When niobium tetratelluride (P4/mcc) is calculated with DFT (PBEsol) (remark: without LO-TO splitting), the ω_max(Γ) is 225 cm⁻¹.
When YInN2 (I4_1/amd) is calculated with DFT (PBE) (remark: without LO-TO splitting), the ω_max(Γ) is 478 cm⁻¹.
When B2NAs (P-6m2) is calculated with DFT-LDA (remark: without LO-TO splitting), the ω_max(Γ) is 1218 cm⁻¹.
We ran PBE+D3(BJ) on LaCuZn (Imm2) (remark: without LO-TO splitting) and found that its ω_max(Γ) is 183 cm⁻¹.